crystal  space group  system  method  remark  result
elementary step CN* -> C* + N* on the Pt(111) surface  -  -  r2SCAN+rVV10//rev-vdW-DF2  not checked against measurements  reaction energy (each species adsorbed separately) -0.35 eV
amorphous In-Ga-Zn oxide (In:Ga:Zn = 2:3:1)  -  O atom (bonded to 2 Ga and 1 Zn; 3.16 Å from the defect) at an O vacancy (charge +2; the missing O was bonded to 1 In, 2 Ga and 1 Zn; nearest metals Zn at 2.2 Å, Ga at 2.3 Å, Ga at 2.3 Å, In at 2.5 Å and Ga at 3.3 Å)  r²SCAN  such values missed their lab check; a learned potential made the glass; includes a lasting rearrangement of the glass  quadrupole coupling C_Q of ¹⁷O 5.54 MHz; field-gradient asymmetry η 0.36
amorphous multicomponent oxide with In, Ga and Zn cations in a mole ratio of 1:3:2  -  H atom (of a hydroxyl; nearest O at 0.973 and 2.22 Å; its O has Ga at 1.98 Å (which has 3 O), Ga at 2.14 Å (5 O), In at 2.26 Å (5 O)) at interstitial H (charge -1; as a hydroxyl; nearest metals Ga at 2.4 Å, Ga at 2.7 Å, Ga at 2.7 Å, Zn at 2.7 Å and Zn at 2.7 Å)  LAK on r2SCAN geometries  such values missed their lab check, which had only other elements; a learned potential made the glass; metals trap two of the electrons, and in HSE06 such forms are almost never as stable as charge +1; includes a lasting rearrangement of the glass  quadrupole coupling C_Q of ²H 0.274 MHz; field-gradient asymmetry η 0.03
o-hafnium(IV) oxide  #29  pair made of a Ta-for-Hf substitution and a Si-for-Hf substitution, charge -2, spin 1/2, about C1 symmetry, nucleus: O with 3 Hf at 2.09 to 2.25 Å and 1 Ta at 2.21 Å, 2.21 Å from the atom with the most spin  HSE06  the electron may be partly the host's own  isotropic ¹⁷O hyperfine coupling a 0.55 MHz; axial ¹⁷O hyperfine coupling b (A∥ = a + 2b) -4.00 MHz; quadrupole coupling eQVzz/h of ¹⁷O -1.73 MHz; field-gradient asymmetry η 0.15; net spin on the atom (in its Voronoi cell) 0.036 electrons; net p spin on the atom (in its PAW sphere) 0.008 electrons
O dangling bond (backed by one Si) near the interface of SiO<sub>2</sub> on Si<sub>0.5</sub>Ge<sub>0.5</sub>(001) strained to Si  -  5.3 Å into the amorphous SiO2 from interface 1, total charge 0, reaction: O-H + H′2 → O-H′ + HH′  r²SCAN  one path at one site in one model; the products have a lower arrangement; the same calculation in HSE06 missed its lab check  reverse barrier 2.81 eV
(001)Si/Si<sub>4</sub>O<sub>5</sub>N<sub>2</sub> structure  -  O atom (bonded to 2 Si at 1.61 to 1.67 Å with an angle of 168°; 4.8 Å from the defect's centre; 0.5 Å into the amorphous Si4O5N2 from the interface) at an O vacancy with added H (charge -1; 2.1 Å into the amorphous Si4O5N2 from the interface) in a stack  r2SCAN ΔSCF on HSE06 geometries  atoms' shifts narrowly missed their lab check; one small model of the interface  core-level O 1s binding-energy shift (relative to the mean line inside the amorphous Si4O5N2 without the defect) -1.25 eV
La- and Ta-codoped o-Hf<sub>0.5</sub>Zr<sub>0.5</sub>O<sub>2</sub> (Pca2₁), La at 6.25% and Ta at 6.25% of the cation sublattice  -  (001) film, biaxial strain ε = -2%, one Hf<sub>14</sub>Zr<sub>14</sub>La<sub>2</sub>Ta<sub>2</sub>O<sub>64</sub> quasirandom cell, lowest-lying unconstrained +P to −P path found, 32 f.u.  HSE06 on r2SCAN+rVV10 geometries  not checked against measurements  switching barrier 29.0 meV per formula unit
cubic zinc monoselenide  -  antisite Se on the Zn sublattice, charge state 0  r²SCAN  such values missed their lab check, which had only other elements  initial-state Zn 2p binding-energy shift from the perfect crystal (mean over 3 atoms 4.7 Å from the defect's centre) -0.25 eV
shorted metal-ferroelectric-metal structure of Pca2_1 ZrO<sub>2</sub>(001) with Mo(110) as top and bottom electrodes  -  8 cation planes thick, bcc Mo strained to fit the film, abrupt single-domain model, polarization counted from cubic fluorite, with 1 O added for each outermost cation at its top interface, polarized toward the top interface  PBEsol on r2SCAN+rVV10 geometries  not checked against measurements  shift of the top interface's electron barrier from the stoichiometric interface's 0.03 eV
α-cristobalite SiO2(101) with 4.9 single silanols per nm²  -  band of the Hf-O stretch of O bonded to Hf and Si (mixed with the Si-O stretch of O bonded to Hf and Si; one mode per cell) at the reacting site after the step Hf-O-H* + SiMe3(NMe2) → Hf-O-SiMe3* + HNMe2 (earlier: HfCl4 binds at O-H and loses Cl as HCl, then H2O replaces the grafted group's Cl with OH, releasing HCl (three times)), 1.6 nm² cell  r2SCAN+rVV10  the product may have lower forms  mean length of the stretching bonds 1.925 Å; Cartesian force constant between the bond's two atoms (along the bond) 21.5 eV/Å²; share of the named motion in the band 39 %
trigonal Ni<sub>2</sub>Al<sub>3</sub>  #164  Bi-for-Al substitution, lowest of the nonequivalent sites, elemental-reference or zero-vacancy-energy bounds for the rich limits, equilibrium with other compounds disregarded  optB86b-vdW on r2SCAN geometries  not checked against measurements  solution energy (Ni-rich, Bi from bulk Bi) 0.92 eV; solution energy (Al-rich, Bi from bulk Bi) 1.95 eV
Si<sub>2</sub>H<sub>6</sub>* → SiH<sub>3</sub>SiH<sub>2</sub>* + H* over RuSi(110) in the CsCl structure type, Ru/Si-terminated, carrying 6.2 CO/nm²  -  slab area 0.97 × 10⁻¹⁴ cm² per cell  RPBE//rev-vdW-DF2  the saddle has no imaginary mode on a rigid slab; the top lies below the separated reactants or products  reverse activation barrier from the separately adsorbed products 0.70 eV
hexagonal La2O3  P-3m1  Y on La's site next to interstitial H, charge 0, spin 1/2, about Cs symmetry, nucleus: O with 4 La at 2.36 to 2.43 Å and 1 H at 2.46 Å, 2.46 Å from the atom with the most spin, mean of 2 alike  r2SCAN on HSE06 geometries  this charge is never the stable one  quadrupole coupling eQVzz/h of ¹⁷O -0.47 MHz; net spin on the atom (in its Voronoi cell) 0.062 electrons
hafnium zirconate  #7  pair made of a Ti-for-Hf substitution and a N-for-O substitution, polar orthorhombic phase, Hf and Zr in alternate (001) planes, charge 0, spin 1/2, on the O site with 2 Hf and 1 Zr at a mean 2.11 Å, about C1 symmetry, nucleus: Ti with 1 N at 1.94 Å and 6 O at 2.02 to 2.32 Å, part of the defect, 1.94 Å from the atom with the most spin  r2SCAN on HSE06 geometries  transition-metal guests' couplings missed their lab check; this charge is never the stable one; in a test radical the isotropic part was over 25% off the all-electron value  isotropic ⁴⁷Ti hyperfine coupling a 6.75 MHz; axial ⁴⁷Ti hyperfine coupling b (A∥ = a + 2b) -0.37 MHz
h-boron nitride  -  pair made of a Be-for-B substitution and an Al-for-B substitution, at the measured lattice, charge +1, spin 1, about C1 symmetry, nucleus: Al with 4 N at 1.77 to 2.01 Å, part of the defect, 1.79 Å from the atom with the most spin  DD-PBE0 on HSE06 geometries  -  quadrupole coupling eQVzz/h of ²⁷Al 8.87 MHz; net spin on the atom (in its Voronoi cell) 0.004 electrons
Σ3 (111) symmetric tilt grain boundary about the [1-10] axis in CsCl-type NiAl, with Ag substituting for Ni  -  number of solute atoms per unit GB area = 1.76 nm⁻²  r²SCAN  not checked against measurements  segregation energy from the same sort of site in bulk NiAl (negative if bound) (most stable site) -0.32 eV
gaseous CoH(SiH2Cl)Cl(PF3)3  -  -  ωB97X-D3(BJ)  -  dipole moment 2.45 D
cleavage of the Si–O bond in the Sn silicate model cluster SiF<sub>3</sub>-OSn(OH)<sub>3</sub> by aqueous HF<sub>2</sub>⁻  -  3 added explicit waters, c(etchant) = 1 mol/L, along the associative path  ωB97M-V/SMD//B3LYP-D4  this method missed its lab check; includes the metal's uptake of water; the metal may hold too few waters; forms with a further bridge, which can be much lower, were left out  electronic energy of the third intermediate relative to the separated reactants (adduct) -166.7 kJ/mol; electronic energy of the fourth transition state relative to the separated reactants (2 H transfers) -157.4 kJ/mol; electronic energy of the fourth intermediate relative to the separated reactants (adduct) -157.5 kJ/mol; electronic energy of the fifth transition state relative to the separated reactants (Si-O breaks) -133.1 kJ/mol; electronic energy of the product complex relative to the separated reactants -183.6 kJ/mol
cubic ScAl  #221  Mo in solid solution, Δμ<sub>i</sub> ≤ 0 and vacancy E<sub>f</sub> ≥ 0 as the only bounds on the rich limits, no limits from other compounds  RPBE on r2SCAN geometries  the same calculation in r2SCAN missed its lab check; this route is in doubt  equilibrium activation energy of diffusion by Sc vacancies, from its most stable site (Sc-rich) 4.60 eV; equilibrium activation energy of diffusion by Al vacancies, from its most stable site (Sc-rich) 3.10 eV; equilibrium activation energy of diffusion by Sc vacancies, from its most stable site (Al-rich) 2.00 eV; equilibrium activation energy of diffusion by Al vacancies, from its most stable site (Al-rich) 3.97 eV
Ir(acac)(CO)<sub>2</sub>* on Ir(211) with 4.4 Al per nm² preadsorbed  -  1.82 nm² cell, acac: acetylacetonate  RPBE//rev-vdW-DF2  the same calculation in rev-vdW-DF2 missed its lab check on clean surfaces; an adsorbed state may be short-lived  adsorption energy (negative if bound) -1.77 eV; change in adsorption energy from the clean surface (positive if weaker) 0.21 eV
a single Mn adatom on Ni(111) under 1.5% of biaxial tension  -  -  RPBE  -  distance to the nearest Ni atom (at its lowest site) 2.41 Å; height above the clean surface's outermost atom (at its lowest site) 1.88 Å; Bader charge (at its lowest site) 0.50 e; magnitude of its Hirshfeld spin moment (at its lowest site) 4.37 μB; energy in the hcp hollow less that in the fcc hollow -0.032 eV
gas-phase ligand exchange via proton transfer ReCl<sub>5</sub> + (CH<sub>3</sub>)<sub>3</sub>CNH<sub>2</sub> → Re((CH<sub>3</sub>)<sub>3</sub>CNH)Cl<sub>4</sub> + HCl  -  -  ωB97M-V//ωB97X-D3(BJ) (ωB97X-V for some structures)  -  Eckart tunneling factor at the highest transition state (100 °C) 0.96; Eckart tunneling factor at the highest transition state (200 °C) 0.94; Eckart tunneling factor at the highest transition state (300 °C) 0.93; Eckart tunneling factor at the highest transition state (400 °C) 0.93
H interstitial near the Ge(001) interface with HfO<sub>2</sub>  -  interface 1 (upper (001) face of Ge, against HfO<sub>2</sub>), 3.9 Å deep in Ge, 1 bonded Ge neighbours when charged +1, 1 when charged -1  HISS  one site in one model; a metastable level in HSE06; its depth differs with its charge; the same calculation in HSE06 missed its lab check  transition level above valence band of Ge (0/-1) 0.68 eV
polar orthorhombic (Pca21) Hf<sub>0.5</sub>Zr<sub>0.5</sub>O<sub>2</sub> with Tb on 18.8% of the cation sites and compensating vacancies on 4.69% of the O sites  -  σ = 0, Hf<sub>13</sub>Zr<sub>13</sub>Tb<sub>6</sub>O<sub>61</sub> SQS (one configuration), monodomain, direction 1 = longest axis, direction 3 = +P defined from the fluorite structure  GGA-PBEsol  not checked against measurements; the polar phase is strongly distorted; a more distorted form of the stress-free polar phase is lower  elastic constant C11 304 GPa; elastic constant C22 364 GPa; elastic constant C33 351 GPa; elastic constant C23 131 GPa; elastic constant C13 102 GPa; elastic constant C12 132 GPa